When WCoNi2(100) [I4/mmm, no. 139] (7.0 Å slab) is calculated with DFT (PBEsol), the average nearest-neighbor distance is 2.400 Å, the height difference between the highest and lowest nuclei in the film is 5.183 Å and the smallest interatomic separation is 2.351 Å.